Calculated properties

Compound; Space group; Case; Functional; Remark; Result
O3 Pb1 Zr1; P4mm; (001) biaxial strain, ε = +2%; PBEsol; -; strain normal to the (001) plane -1.735 %
Ru1 Si1 V1; F-43m; -; LDA; -; "density of states within about 0.2 eV of the Fermi level 1.501 states/eV per atom; mean Fermi velocity 2.291 10⁵ m/s"
ordered In0.5Ga0.5BN2; P-42m; -; rSCAN; -; calculated smallest direct gap 2.155 eV
Hg4 Ni1; Im-3m; P = 6 GPa; PBEsol; -; volume 20.4 Å³/atom
Nb1 O6 Ru1 Sr2; P4/mmm; -2% [110] uniaxial strain; PBE; doubtful; spin polarisation near the Fermi level -42.70 %
Br1 Cu1 Te2; -; freestanding sheet; LAK; -; calculated band gap 1.16 eV
In2AuSb3; Imm2; -; PBEsol; -; formation energy 0.05 eV/atom
Ag1 Bi2; P21/m; -; rSCAN; -; density of states within about 0.4 eV of the Fermi level 0.378 states/eV per atom
Ge3 Si8 Sn1; P3m1; (0001) biaxial strain, ε = -1.2%; PBEsol; -; "lattice constant a 3.883 Å; lattice constant c 19.64 Å; density 3.635 g/cm³; mean distance to the nearest neighbour 2.380 Å; shortest distance from Si to its first shell of neighbours 2.346 Å; longest distance from Si to its first shell of neighbours 2.586 Å"
Pd1 Pt1 Se3 Te1; Pc; (001) biaxial strain, ε = +2%; rev-vdW-DF2; -; volume 23.4 Å³/atom
CdMnTe2; Cmmm; -1% biaxial strain in the (100) plane; PBE+rVV10L+U; -; largest spin moment on one atom 4.518 μB
Pt2Si; I4/mmm; +1.6% biaxial strain in the (110) plane; PBE; -; "density of states within about 0.2 eV of the Fermi level 0.255 states/eV per atom; mean Fermi velocity 10.51 10⁵ m/s; energy relative to the unstrained cell 10.20 meV/atom; mean in-plane stress, positive in tension 6.295 GPa"